Calculated properties

When Pd3PtNi6 in Cm (ordered Cm structure with 36% unlike-atom pairs) is calculated with PET-OMat-S (machine-learned potential), the energy relative to the Pm order with 54% unlike pairs is -11.52 meV/atom.
We ran r2SCAN+D3(BJ) on Hf4Se5S3 in Pm (ordered Pm structure with 33% unlike-atom pairs) and found that its energy relative to the Pm order with 54% unlike pairs is -1.135 meV/atom.